Calculated properties

According to r2SCAN, WHf3C4 (Pm-3m) has an electronic density of states near the Fermi level (within about 0.2 eV) of 0.277 states/eV per atom, a Voigt–Reuss–Hill shear modulus of 203.1 GPa, a Hill Young's modulus EH of 492.2 GPa, a second-order elastic constant C11 of 575.0 GPa, a second-order elastic constant C12 of 139.3 GPa and a second-order elastic constant C44 of 193.8 GPa.
According to r2SCAN, AuGaSn (F-43m) has an electronic density of states near the Fermi level (within about 0.2 eV) of 0.311 states/eV per atom, a Fermi-surface average of vF of 11.32 10⁵ m/s, a Voigt–Reuss–Hill shear modulus of 13.00 GPa, a Hill Young's modulus EH of 36.95 GPa, a second-order elastic constant C11 of 95.56 GPa and a second-order elastic constant C12 of 70.19 GPa.
According to rVV10, AlB2-type scandium diboride (+3% [0001] uniaxial strain) has an electronic density of states near the Fermi level (within about 0.2 eV) of 0.334 states/eV per atom, a Fermi-surface average of vF of 5.784 10⁵ m/s, an E_strained − E_unstrained of 9.475 meV per atom and a uniaxial tensile stress (negative in compression) of 9.758 GPa.
At the AM05 level, NiAs-type aluminum arsenide (P6_3/mmc) shows an electronic density of states near the Fermi level (within about 0.2 eV) of 0.199 states/eV per atom and a Fermi-surface average of vF of 6.821 10⁵ m/s.
According to HSE06, Al3Co2 (P-3m1) has an electronic density of states near the Fermi level (within about 0.2 eV) of 0.557 states/eV per atom, a Voigt–Reuss–Hill shear modulus of 83.86 GPa, a Hill Young's modulus EH of 213.3 GPa, a second-order elastic constant C11 of 267.5 GPa, a second-order elastic constant C12 of 109.4 GPa and a second-order elastic constant C13 of 84.73 GPa.
At the rev-vdW-DF2 level, As3BN4 (P-43m) shows an electronic density of states near the Fermi level (within about 0.2 eV) of 0.582 states/eV per atom.
According to HSE06, HfNbCN (Pmma) has an electronic density of states near the Fermi level (within about 0.2 eV) of 0.210 states/eV per atom.
At the LDA level, In2SbTe (P4/mmm) shows an electronic density of states near the Fermi level (within about 0.2 eV) of 0.321 states/eV per atom and a Fermi-surface average of vF of 10.38 10⁵ m/s.
At the MS0 level, Ni3La2Ge (P-6m2) shows an electronic density of states near the Fermi level (within about 0.2 eV) of 0.659 states/eV per atom.
According to PBEsol, Ti4SiGe3 (Cm) (cell parameters taken from Sn4SiGe3) has an electronic density of states near the Fermi level (within about 0.2 eV) of 1.032 states/eV per atom, a degree of spin polarisation around EF of -0.35 % and a maximum local spin moment of 0.475 Bohr magnetons.
At the PBEsol level, aluminum monoselenide (Fm-3m) (cell parameters taken from InSe) shows an electronic density of states near the Fermi level (within about 0.2 eV) of 0.547 states/eV per atom and a Fermi-surface average of vF of 7.452 10⁵ m/s.
According to LAK, Pd5Pt3 (R-3m) has an electronic density of states near the Fermi level (within about 0.2 eV) of 2.007 states/eV per atom.
At the LAK level, Ir2HfSc2 (P-3m1) (+1.5% [11-20] uniaxial strain) shows an electronic density of states near the Fermi level (within about 0.2 eV) of 0.574 states/eV per atom.
According to r2SCAN, Cu3Ca2Si (R-3m) (cell parameters taken from Ca2Ir3Si) has an electronic density of states near the Fermi level (within about 0.2 eV) of 0.377 states/eV per atom, a ħω_p (directional average) of 4.991 eV, an ωp (basal plane) of 4.472 eV, a Drude ħω_p (c-axis component) of 5.894 eV, a ρ0λ averaged over transport directions of 14.60 10⁻¹⁶ Ω m² and a ρ0λ within the basal plane of 16.98 10⁻¹⁶ Ω m².
According to AM05, PtBaRb2O4 (I-4m2) has an electronic density of states near the Fermi level (within about 0.2 eV) of 1.374 states/eV per atom.
According to HSE06, IrRuGeSi (Cmmm) has an electronic density of states near the Fermi level (within about 0.2 eV) of 0.230 states/eV per atom.